First-principles data

With r2SCAN ΔSCF on r2SCAN+rVV10 geometries, we obtain for a C atom (in CO; bonded to O, and to N and Si of the surface) of reacted CO (turned into CH2NO (with NH2 from the slab, on Si)) on (0001) surface of β-Si3N4 with NH2 and NH coverages of 6.0 and 6.0 nm⁻² (surface concentration Γ = 0.67 nm⁻²) (remark: not checked against measurements; other products may be lower) a C 1s XPS shift due to initial-state effects, relative to O-bound C in CO vapor of -1.58 eV.

Calculations on gaseous Ru(O)H⁺ (triplet, cation of: hydridooxoruthenium) with B2GP-PLYP-D3(BJ)//ωB97X-D3(BJ) (remark: a ground state's spin is unsure) yield a ΔE_elec (quintet − triplet) of 0.38 eV.

With hybrid DFT (HSE06), we obtain for S_O in monoclinic Ga2O3 (most favourable atomic arrangement for each defect charge) (remark: not checked against measurements) a (2+/0) charge transition level above the VBM of 1.56 eV, a pressure coefficient of ε(+2/0) − E_V of 1 meV/GPa and a rate of change with pressure of E_C − E_T for the (+2/0) level of 46 meV/GPa.

With ωB97M-V//PBE0-D3(BJ), we obtain for gaseous [WCl5]2 (remark: a ground state's spin is unsure) a ΔE(BS singlet − triplet) of 1.0 kJ mol⁻¹.